First-principles data

- orthorhombic AgAlO₂ (010) surface, 10.3 Å thick film: HSE06@PBE electron affinity χ 4.89 eV
- orthorhombic tridymite (O₂Si) (C222₁, no. 20), (110) surface plane, 13.2 Å thick film: SevenNet-0 (machine-learned potential) surface formation energy 1.69 J/m2; vs lab value: O2Si (amorphous): mean surface energy 0.259 J/m² (296 K, surface enthalpy, dried precipitated silica gel, heat of solution calorimetry)
- Ba₂I₂O (Ibam, no. 72): MACE-MPA-0 (machine-learned potential) incompressibility 23 GPa
- N₂TaV (P3, no. 143), neutral Ta on the vanadium site (site 1 of 3), vs. pure elements, 36 atoms/cell: GGA-PBEsol E_form -0.27 eV
- CSiTi₂ (Imm2, no. 44): DFT-LDA D(E) averaged from about 0.2 eV below to about 0.2 eV above EF 0.892 states/eV per atom, average Fermi velocity 2.095 10⁵ m/s
- Cu₅Mn (P2/m, no. 10): GGA-PBE D(E) averaged from about 0.2 eV below to about 0.2 eV above EF 0.464 states/eV per atom, degree of spin polarisation around EF -34.61 %, largest single-site spin moment (m_max) 3.289 Bohr magnetons
- ZrTaC2 (P4/mmm), (110) surface, 9.2 Å film: GGA-PBEsol work function 3.42 eV
- AlNiRuTi (110) surface (P4mm, no. 99), 8.6 Å thick film: GGA-PBEsol D(E) averaged from about 0.2 eV below to about 0.2 eV above EF 0.487 states/eV per atom